First-principles data

According to HSE06 hybrid DFT, a $\mathrm{Fe_{Al}}$ center in wurtzite AlN (P6$_3$mc) (charge -1, spin 2, about Cs symmetry, nucleus: Al with 4 N at 1.84 to 1.91 Å, 3.09 Å from the atom with the most spin) (remark: the isotropic part lacks core polarization) has an isotropic component of the aluminum-27 hyperfine interaction of 2.03 MHz and a ²⁷Al dipolar hyperfine coupling b (A$_∥$ = a$_{iso}$ + 2b) of 0.63 MHz.